Calculated properties

With DFT (PBEsol), we obtain for ZnSn$_4$Se$_5$ (zinc tin selenide) (I4, no. 79) a formation energy from the elements of -0.4 eV/atom.
With SCAN, we obtain for FrPtH2 (Cmcm) (remark: doubtful: it includes the strain energy of another functional's geometry) a formation energy from the elements of -0.4 eV/atom.
With DFT (r2SCAN), we obtain for BaTi$_2$N$_3$ (barium titanium nitride) (Immm, no. 71) a formation energy from the elements of -1.6 eV/atom.
Calculations on MgNbCo$_2$ intermetallic (P4/mmm, no. 123) with AM05 yield a formation energy from the elements of 0.0 eV/atom.
Calculations on ClILi (P1, no. 1) with DFT (PBEsol) yield a formation energy from the elements of -1.1 eV/atom.
Calculations on GaGe (gallium germanide) (P4/nmm, no. 129) with DFT (r2SCAN) (remark: doubtful: it includes the strain energy of another functional's geometry) yield a formation energy from the elements of 0.3 eV/atom.
Measurements on AlCu (C2/m) find a formation enthalpy of -9.8 kcal/mol (298 K). With DFT (r2SCAN), we obtain for AlCu (I41/amd) a formation energy from the elements of -0.1 eV/atom.
Calculations on MgLaPt intermetallic (P4/nmm, no. 129) with DFT (PBEsol) yield a formation energy from the elements of -0.8 eV/atom.
Calculations on Zr4NiCu (Cmmm) with hybrid DFT (HSE06) yield a formation energy from the elements of -0.2 eV/atom.
When NbNi3 (δ) is measured, the formation enthalpy is -130 kJ/mol. With DFT (PBEsol), we obtain for NbNi$_3$ intermetallic (P6$_3$/mmc, no. 194) a formation energy from the elements of -0.3 eV/atom.
With TPSS, we obtain for LuAlO$_3$ (lutetium aluminum oxide) (P2$_1$/m, no. 11) (remark: doubtful: it includes the strain energy of another functional's geometry) a formation energy from the elements of -3.4 eV/atom.
With DFT (r2SCAN), we obtain for At$_2$Cs$_2$Na$_2$O (I4/mmm, no. 139) a formation energy from the elements of -1.5 eV/atom.
Calculations on CsKMg$_4$P$_4$Rb$_2$ (I4mm, no. 107) with DFT (PBEsol) yield a formation energy from the elements of -0.6 eV/atom.
With OFR2, we obtain for Zr$_3$Rh$_2$PdAl$_3$ intermetallic (P$\bar{6}$2m, no. 189) a formation energy from the elements of -0.9 eV/atom.
With r2SCAN+SOC, we obtain for BaCdAg2Zn (F222) a formation energy from the elements of -0.2 eV/atom.
With rSCAN, we obtain for O$_4$PtSi (I4$_1$md, no. 109) (remark: doubtful: it includes the strain energy of another functional's geometry) a formation energy from the elements of -1.7 eV/atom.
With SevenNet-l3i5+D3(BJ) (machine-learned potential), we obtain for LuFClI (R3m) a formation energy from the elements of -2.7 eV/atom.
Calculations on PtS$_3$TeW (P3m1, no. 156) with SCAN (remark: doubtful: it includes the strain energy of another functional's geometry) yield a formation energy from the elements of -0.3 eV/atom.
Calculations on AlAs$_2$Ga$_2$Sb (Cm, no. 8) with DFT (LDA) yield a formation energy from the elements of -0.3 eV/atom.
Calculations on Cs2FeF5 (P4/mmm) with DFT (PBEsol) yield a formation energy from the elements of -2.6 eV/atom.
With r2SCAN+rVV10, we obtain for Ge$_2$HfO$_8$Ti (Pmmm, no. 47) a formation energy from the elements of -2.7 eV/atom.
With MS2, we obtain for HfV$_2$N$_3$ (hafnium vanadium nitride) (P$\bar{6}$m2, no. 187) a formation energy from the elements of -1.3 eV/atom.
Calculations on La$_2$Au$_3$Si (lanthanum gold silicide) (Pmm2, no. 25) with LAK (remark: doubtful: it includes the strain energy of another functional's geometry) yield a formation energy from the elements of -0.8 eV/atom.
With AM05, we obtain for BaCdF$_4$ (barium cadmium fluoride) (Cmc2$_1$, no. 36) (remark: doubtful: it includes the strain energy of another functional's geometry) a formation energy from the elements of -3.0 eV/atom.